zinc-blende GaP (F-43m, #216), Pd-for-Ga substitution, total spin moment of 2 μB in the +1 charge state and 3 μB in the 0 charge state | HISS (remark: the spin is unsure; this method missed its lab check) | trap level E_t − E_v (+/0) 0.14 eV | trap depth E_c − E_t (+/0) 2.40 eV